Calculated properties

Heusler AlNbRu2, Si-on-Al substitution, 1 of 8 replaced
functional: HSE12s
density of states within about 0.4 eV of the Fermi energy: 0.156 states/eV per atom